Ga₂BaS₂Te₂ (space group Cccm, #66) by PBEsol => transverse speed of sound in a polycrystal 1.837 km/s, elastic Debye temperature 195.5 K
Al₂In₃As₃P₂ (space group Cm, #8) by PET-OMAD-S (machine-learned potential) => transverse speed of sound in a polycrystal 2.557 km/s, elastic Debye temperature 291.4 K